[SevenNet-0 (machine-learned potential)] Y4LaP5 (space group R-3m): formation energy from the elements = -1.62 eV atom⁻¹